Q: What does UppASD on a fit to orders in HSE06 give for MgOs2O6 (P4_2/mnm) (couplings: orders-hse06, transition: Néel, kelvin: 300)?
A: The frequency of the highest-energy spin-wave excitations at 300 K is 51.3 THz and the Néel temperature TN adopted in atomistic spin dynamics (ASD) is 1403 K.

Task: estimate the UppASD on a fit to orders in HSE06 result for BaYCuFeO5 (P4mm) (couplings: orders-hse06, transition: Néel, kelvin: 300).
Answer: frequency of the highest-energy spin-wave excitations at 300 K 69.6 THz, highest-energy magnon linewidth at 300 K 3.9 THz and Néel temperature TN adopted in atomistic spin dynamics (ASD) 688 K

Task: estimate the UppASD on a fit to orders in HSE06 result for AgCuFeO2ClF (P4/nmm) (couplings: orders-hse06, transition: Néel, kelvin: 300).
Answer: frequency of the highest-energy spin-wave excitations at 300 K 45.9 THz, highest-energy magnon linewidth at 300 K 8.0 THz and Néel temperature TN adopted in atomistic spin dynamics (ASD) 407 K

Q: What does UppASD on a fit to orders in HSE06 give for Fe2TcO5 (P-3c1) (couplings: orders-hse06, transition: Néel, kelvin: 300)?
A: The frequency of the highest-energy spin-wave excitations at 300 K is 48.9 THz, the highest-energy magnon linewidth at 300 K is 5.3 THz and the Néel temperature TN adopted in atomistic spin dynamics (ASD) is 937 K.

Task: estimate the UppASD on a fit to orders in HSE06 result for cobalt trifluoride (CoF3) (I4/mcm) (couplings: orders-hse06, transition: Néel, kelvin: 300).
Answer: frequency of the highest-energy spin-wave excitations at 300 K 19.0 THz, highest-energy magnon linewidth at 300 K 1.4 THz and Néel temperature TN adopted in atomistic spin dynamics (ASD) 724 K